Computed values

Formula, Case, Theory, Theoretical lowest direct band-gap energy E_dir [eV]
zinc-blende SnGe(110) surface, "hydrogen-terminated film, 10.8 Å thick", DFT-PBE, 0.247